{"formula": "α-cristobalite SiO2(101) with 4.9 single silanols per nm²", "case": "band of the O-H stretch of hydrogen-bonded OH bonded to Si (the higher in wavenumber of 2 such; one mode per cell) at the reacting site after the step O-H* + SiMe3(OEt) → O-SiMe2(OEt)* + CH4, 1.6 nm² cell", "xc": "rev-vdW-DF2", "remark": "the product may have lower forms", "mean length of the stretching bonds [Å]": 0.984}